Crystal, Space group, Case, Functional, Remark, Isotropic hyperfine interaction with the ²⁹Si nucleus [MHz], Axial spin-dipolar term b of the ²⁹Si A-tensor (A∥ = a_iso + 2b) [MHz]
diamond cubic Si, Fd-3m, "interstitial Fe next to interstitial H, charge +2, spin 3/2, about Cs symmetry, nucleus: Si with 4 Si at 2.34 to 2.36 Å, 4.79 Å from the atom with the most spin, mean of 2 alike", HSE06, the isotropic part lacks core polarization, -2.33, -0.73
4H-SiC, -, "chromium-on-silicon substitution, 4H polytype, charge -2, spin 2, on the quasi-cubic site of Si, about C3v symmetry, nucleus: Si with 4 C at 1.83 to 1.92 Å, 3.09 Å from the atom with the most spin, mean of 3 alike", PBEsol on HSE06 geometries, the isotropic part lacks core polarization, -9.40, -0.35
beta-Si3N4, P63/m, "O on N's site next to a vacancy of N, charge +1, spin 1/2, on the N site with 3 Si at a mean 1.73 Å and the N site with 3 Si at a mean 1.74 Å, about Cs symmetry, nucleus: Si with 3 N at 1.72 to 1.75 Å, 2.71 Å from the atom with the most spin", PBEsol on HSE06 geometries, this charge is never the stable one; the isotropic part lacks core polarization, -238, -16.9